Simulation summary

Formula; Space group; Method; Average nearest-neighbor distance at the 6-coordinate B site [Å]
monoclinic Zr6CB5; C2/m; PBEsol; 2.430